| crystal | case | functional | remark | distance from the attacked Ga to the leaving O [Å] | distance from the attacked Ga to the molecule's O [Å] | distance from the molecule's O to the transferred H [Å] | distance from the leaving O to the transferred H [Å] |
|---|---|---|---|---|---|---|---|
| non-crystalline InGaZnO<sub>4</sub> | reaction Ga-O + CH3OH → Ga-OCH3 + H-O of one molecule with one Ga-O bond, after reaction at one 1.84 Å bond chosen for a low-lying TS, a site with 4 O neighbors on the attacked Ga and 3 Ga on the leaving O, at 114° and 152° to the bond | r²SCAN+rVV10 | a learned potential made the glass; other bonds change too; the attacked bond doesn't fully break | 2.03 | 2.01 | 3.61 | 0.99 |